Simulation summary

| crystal | system | method | remark | surface energy (mean of both faces, relative to the crystal and free NH3 and H2O at 0 K) [J/m2] | energy relative to the bulk monoclinic (P21/c) phase and free NH3 and H2O at 0 K [meV per cation] | energy change from the bare film (per 3 O replaced by 2 N, taking up NH3 and giving off H2O, negative if favorable) [eV] | magnitude of the difference between its faces' vacuum levels [eV] |
|---|---|---|---|---|---|---|---|
| m-HfO₂ (001) slab in vacuum (P21/c, 6 cation layers) | with 1 × (3 O replaced by 2 N) on each face per 26 Å² cell | LDA on r2SCAN+rVV10 geometries | not checked against measurements | 5.2 | 1432.9 | 5.326 | 0.00 |